## TiP-type ZrAs(11-20) surface, 9.5 Å film
DFT-PBEsol results
⟨dNN⟩: 2.614 Å
distance between the top and bottom atomic planes of the slab: 8.042 Å
separation of the closest pair of atoms: 2.547 Å

## TiVMnFe(110) surface [No. 99], 6.1 Å film
DFT-PBEsol results
remark: doubtful
⟨dNN⟩: 2.397 Å
distance between the top and bottom atomic planes of the slab: 4.292 Å
separation of the closest pair of atoms: 2.338 Å

## WMo2Ge4Si2 [C2/m], (001) surface, 12.5 Å film
DFT-PBEsol results
⟨dNN⟩: 2.592 Å
distance between the top and bottom atomic planes of the slab: 10.59 Å
separation of the closest pair of atoms: 2.498 Å

## Mn2ZnS3 [Immm], (001) surface, 10.7 Å film
DFT-PBEsol results
remark: not the ground state
⟨dNN⟩: 2.388 Å
distance between the top and bottom atomic planes of the slab: 9.113 Å
separation of the closest pair of atoms: 2.341 Å

## Ir2P, (111) film, about 10 Å thick, with Co for the outermost Ir
DFT-PBE results
⟨dNN⟩: 2.369 Å
vertical distance between the top and bottom atoms: 7.376 Å
nearest-neighbor distance between a substituted site and the rest of the film: 2.335 Å

## CsCl(110) surface [No. 221], 14.0 Å film
DFT (LDA) results
⟨dNN⟩: 3.411 Å
distance between the top and bottom atomic planes of the slab: 11.17 Å
separation of the closest pair of atoms: 3.400 Å

## trirutile-type MgTa2O6(100) surface, 7.1 Å film
DFT-PBEsol results
⟨dNN⟩: 1.908 Å
distance between the top and bottom atomic planes of the slab: 6.792 Å
separation of the closest pair of atoms: 1.806 Å

## ordered Zr0.6Ti0.4N(100) surface [No. 12], 14.2 Å film
DFT-PBE results
⟨dNN⟩: 2.131 Å
distance between the top and bottom atomic planes of the slab: 13.40 Å
separation of the closest pair of atoms: 1.934 Å

## KHg2 [Imma], (100) surface, 7.6 Å film
DFT-r2SCAN results
⟨dNN⟩: 3.247 Å
distance between the top and bottom atomic planes of the slab: 5.340 Å
separation of the closest pair of atoms: 3.074 Å

## NbWCN(11-20) surface [No. 156], 4.4 Å film
DFT-PBE results
⟨dNN⟩: 2.086 Å
distance between the top and bottom atomic planes of the slab: 2.856 Å
separation of the closest pair of atoms: 2.027 Å

## rock-salt TiN(110) surface [No. 225], 4.5 Å film
DFT-PBEsol results
⟨dNN⟩: 2.046 Å
distance between the top and bottom atomic planes of the slab: 2.937 Å
separation of the closest pair of atoms: 2.000 Å

## MoP4(010) surface [No. 15], 11.1 Å film
DFT-PBEsol results
⟨dNN⟩: 2.239 Å
distance between the top and bottom atomic planes of the slab: 9.492 Å
separation of the closest pair of atoms: 2.205 Å